Sn8AuAg (space group C222) / MACE-MPA-0 (machine-learned potential) / formation energy: -0.02 eV/atom
VAgBaNaSe4 (space group I-4) / TM (remark: doubtful: it includes the strain energy of another functional's geometry) / formation energy: -0.95 eV/atom
Ga2Cu2ZrY (space group P-6m2) / PET-MAD-S 1.6 (machine-learned potential) / formation energy: -0.57 eV/atom
PbLi2Te3 (space group Imm2) / GGA-PBEsol / formation energy: -0.43 eV/atom
TeSO6 (space group R-3) / LDA / formation energy: -0.98 eV/atom
Al4GaBN6 (space group Cm) / LDA (remark: doubtful: it includes the strain energy of another functional's geometry) / formation energy: -1.45 eV/atom
SnMoSSe3 (space group P3m1) / r2SCAN+rVV10 / formation energy: -0.38 eV/atom
Mg2Cu3As (space group R-3m) / MS-PBEl / formation energy: -0.20 eV/atom
ordered Ba0.5Ca0.5CuGa (space group P-3m1) / PET-OMAD-S (machine-learned potential) / formation energy: -0.27 eV/atom
SnCdCu2S2Se2 (space group Fmm2) / LDA (remark: doubtful: it includes the strain energy of another functional's geometry) / formation energy: -0.40 eV/atom
Al2NiTa (space group P4/mmm) / r²SCAN / formation energy: -0.50 eV/atom
SbAs3O4F4 (space group P1) / LDA / formation energy: -1.69 eV/atom
MnAgCuSbS4 (space group I-4) / rMS-RPBEl / formation energy: -0.19 eV/atom
Na2Ga2SeTe3 (space group C2) / LDA / formation energy: -0.61 eV/atom
SnAlNi (space group F-43m) / HSE / formation energy: -0.41 eV/atom
Ga2B5N6P (space group R3m) / GGA-PBEsol / formation energy: -0.54 eV/atom
ordered Cd0.2Zn0.8Se0.8Te0.2 (space group Imm2) / HSE / formation energy: -0.78 eV/atom
BaCu2P2 (space group I4/mmm) / r²SCAN / formation energy: -0.64 eV/atom
Y3Lu3Al2O2 (space group Fmmm) / r2SCAN+rVV10 / formation energy: -1.49 eV/atom
Cd4SnSe5 (space group Imm2) / GGA-PBEsol / formation energy: -0.46 eV/atom
FeNi6Sb (space group Cmmm) / HSE (remark: doubtful) / formation energy: -0.22 eV/atom
AuSiP2 (space group P-4m2) / PET-OMat-S (machine-learned potential) / formation energy: -0.12 eV/atom
ordered Al0.5In1.5S3 (space group Cm) / PET-OMat-S+D3(BJ) (machine-learned potential) / formation energy: -0.72 eV/atom
K4SeS3 (space group P3m1) / RPA@r2SCAN / formation energy: -1.18 eV/atom